At the DFT-PBEsol level, TaW2Mo [Imm2] shows a cell volume per atom of 16.0 A^3/atom.
According to DFT-PBEsol, CrCo2 [P21/m] has a cell volume per atom of 10.2 A^3/atom.
According to DFT-PBEsol, Y2CoZn [Fm-3m] has a cell volume per atom of 19.6 A^3/atom.
At the DFT-HSE06 level, Lu2SnTe [I-42d] shows a cell volume per atom of 40.2 A^3/atom.